{"formula": "ScAl", "sg": "Pm-3m", "case": "free-standing 2.87 nm thick (100) film, 17 atomic layers, both faces Al-terminated", "xc": "DFT-r2SCAN", "separation of atomic planes 1 and 2 from the top after relaxation [Å]": 1.526, "separation of atomic planes 2 and 3 from the top after relaxation [Å]": 1.705, "separation of atomic planes 3 and 4 from the top after relaxation [Å]": 1.707}